DFT results

L1₂-ordered Pt₃Ag by DFT-r2SCAN → cell parameter a 3.969 angstrom [experimental value: a = 3.9 Å (AuCu3 I type (L1_2))]